DFT results

Si(100)-(2×1), with one Cl on each dimer atom, etch step (*Si)2(*SiCl)Si• + Cl2(g) → (*Si)2(*SiCl)SiCl + Cl(g) (the dangling bond taking Cl from Cl2), 1.18 nm² cell
functional: rev-vdW-DF2//r2SCAN+rVV10
remark: r2SCAN+rVV10 missed its lab check on barriers; a higher saddle may lie on the way; semilocal DFT tends to lower or remove radicals' barriers; without the halogen atom's spin-orbit coupling
saddle-point energy relative to the separated-reactant asymptote: -0.27 eV

Si0.5Ge0.5(100)(2×1) with one Cl per dimer atom, etch step (*Ge)(*Si)(*SiCl)GeCl + Cl(g) → (*Ge)(*SiCl)GeCl2 + *Si• (Cl• breaking the Ge-Si back bond, from the Ge side), at a site where one Ge atom starts bonded to Cl at 2.16, Si at 2.41, Si at 2.47, Ge at 2.44 Å, 1.22 nm² cell
functional: r2SCAN+rVV10
remark: this method missed its lab check on barriers; one random arrangement of the alloy; other bonds change too; semilocal DFT tends to lower or remove radicals' barriers; the saddle may be that of another motion; without the halogen atom's spin-orbit coupling
saddle-point energy relative to the separated reactants: -0.21 eV

hydroxylated bixbyite In2O3(111) (3.4 bridging OH nm⁻²), reaction O-InMe2* + OH → O-InMe(OH)* + Me (ligand's substitution by a radical; following O-H* + InMe3 → O-InMe2* + CH4; the grafted In is bonded to one O and one OH of the surface), 1.78 nm² surface cell
functional: RPBE//r2SCAN+rVV10
remark: not checked against measurements; a barrierless path may exist; a lower path may exist
ΔETS with reactants at infinite separation as reference: -1.02 eV
backward barrier from the adsorbed products: 0.15 eV

organosilicate glass (SiCOH) with CH3/Si = 1 (Si22C22O33H66 model), reaction Si-CH3 + H2S → Si-SH + CH4 of one molecule with one Si-CH3 bond, scission of one 1.85 Å bond chosen for its low-lying transition state, with 2 O and 2 C around the attacked silicon and 3 H and 1 Si around the leaving carbon, whose other bonds lie 111°, 111° and 113° from it
functional: rev-vdW-DF2 on r2SCAN+rVV10 geometries
remark: barely checked against measurements; the glass is a bond-switching model; probably about 0.2 eV too low, to judge by coupled cluster on molecules
ΔE‡ (relative to the separated gas molecule and glass): 1.78 eV
Ea (from the molecule's lowest state next to the bond): 2.12 eV

amorphous-phase Hf2Si2O5N2, reaction Hf-O + NH3 → Hf-NH2 + H-O of one molecule with one Hf-O bond, mean value for 3 representative bonds
functional: r2SCAN+rVV10
remark: barely checked against measurements; a learned potential made the glass; probably about 0.2 eV too low, to judge by coupled cluster on molecules; the search is unsure in glasses with a metal; at some sites the attacked bond doesn't fully break
ΔE‡ (relative to the separated gas molecule and glass): 1.73 eV

fluorosilicate glass (SiOF) with 7% F (modelled as Si36F8O68), reaction Si-F + H2S → Si-SH + HF of one molecule with one Si-F bond, at one 1.58 Å bond picked as typical, with the attacked Si bonded to F at 1.58, O at 1.60, O at 1.62 and O at 1.62 Å, and the leaving F to 1 Si
functional: r2SCAN on r2SCAN+rVV10 geometries
remark: barely checked against measurements; the glass is a bond-switching model; probably about 0.2 eV too low, to judge by coupled cluster on molecules
ΔE‡ (relative to the separated gas molecule and glass): 2.09 eV
Ea (from the molecule's lowest state next to the bond): 2.25 eV

β-Si3N4(0001) surface with 6.0 NH2/nm² and 6.0 NH/nm², reaction N-SiH(NMe2)2* + NH2 → N-SiH(NH2)(NMe2)* + NMe2 (ligand's substitution by a radical; following N-H* + SiH(NMe2)3 → N-SiH(NMe2)2* + HNMe2; the grafted Si is bonded to one NH of the surface), 1.50 nm² surface cell
functional: HSE06-D3(BJ)//r2SCAN+rVV10 with a ωB97M-V cluster correction
remark: not checked against measurements; a barrierless path may exist
ΔETS with reactants at infinite separation as reference: 0.10 eV
backward barrier from the adsorbed products: 1.05 eV

otherwise H-terminated diamond (111) surface, reaction B(CH3)3(g) → B(CH3)2* + CH3* (dissociative adsorption) at two neighbouring top atoms (bare C and bare C), 0.88 nm² surface cell
functional: rev-vdW-DF2//r2SCAN+rVV10
remark: r2SCAN+rVV10 missed its lab check on barriers; a spin crossing wasn't calculated; a structure isn't fully relaxed; its electronic state is in doubt
ΔETS with reactants at infinite separation as reference: -0.33 eV

amorphous-phase As2Se3, reaction As-As + HF → As-F + H-As of one molecule with one As-As bond, one bond, 2.55 Å, low-TS site, attacked As: 2 Se, 1 As, leaving As: 2 Se, 1 As, at 101° and 103° to the bond
functional: PBE0-D3(BJ) on r2SCAN+rVV10 geometries
remark: barely checked against measurements; a learned potential made the glass; other bonds change too; probably about 0.2 eV too low, to judge by coupled cluster on molecules; the highest of 3 saddles
ΔE‡ (relative to the separated gas molecule and glass): 0.92 eV
Ea (from the molecule's lowest state next to the bond): 1.36 eV

hydroxylated α-Al2O3(0001) with 15.3 bridging OH/nm², reaction O-H* + Ni(acac)2 → O-Ni(acac)* + Hacac (first ligand exchange), 1.37 nm² surface cell
functional: ωB97M-V//r2SCAN+rVV10
remark: r2SCAN+rVV10 missed its lab check on barriers; a spin crossing wasn't calculated
ΔETS with reactants at infinite separation as reference: -1.04 eV
backward barrier from the adsorbed products: 0.31 eV

amorphous-phase ZrSiO4, reaction Zr-O + NH3 → Zr-NH2 + H-O of one molecule with one Zr-O bond, at one Zr–O–Zr bridge of 116° chosen for a low-energy transition state and product, scissile bond 1.93 Å, 7 O around the attacked Zr, 2 Zr around the leaving O
functional: rev-vdW-DF2 on r2SCAN+rVV10 geometries
remark: barely checked against measurements; a learned potential made the glass; other bonds change too; probably about 0.2 eV too low, to judge by coupled cluster on molecules; the search is unsure in glasses with a metal; the attacked bond doesn't fully break
ΔE‡ (relative to the separated gas molecule and glass): 0.24 eV
Ea (from the molecule's lowest state next to the bond): 0.82 eV

amorphous HfSiO4, reaction Si-O + CH3OH → Si-OCH3 + H-O of one molecule with one Si-O bond, at one 1.66 Å bond picked as typical, with the attacked Si bonded to 4 O, and the leaving O to 1 Si and 2 Hf at angles of 100° and 101° to the bond
functional: r2SCAN on r2SCAN+rVV10 geometries
remark: barely checked against measurements; a learned potential made the glass; probably about 0.2 eV too low, to judge by coupled cluster on molecules; the search is unsure in glasses with a metal; the highest of 2 saddles; a higher saddle may lie on the way
ΔE‡ (relative to the separated gas molecule and glass): 2.07 eV